Calculated properties

Within GGA-PBEsol, Li2Cd2Zn [R-3m] is found to have a magnetic moment of 0.00 μB per atom.

AcWN3 (actinium tungsten nitride) [R3c, rhombohedral] was studied in r²SCAN, where its formation energy equals -1.20 eV per atom.